Simulation summary

Crystal  Space group  Case  Method  Remark  Result
Pd₂Si  P6̄2m, #189  H interstitial, another low site, H next to 3 Pd and 1 Si, 1.66 Å from the nearest ideal Pd site  DFT (r2SCAN)  -  shortest H-Pd interatomic distance 1.77 angstrom; shortest H-Si interatomic distance 2.10 angstrom
Pd  Fm3̄m, #225  H interstitial, another low site, H next to 6 Pd, 1.96 Å from the nearest ideal Pd site  DFT (r2SCAN)  run without spin, though r2SCAN would give the crystal moments  shortest H-Pd interatomic distance 1.98 angstrom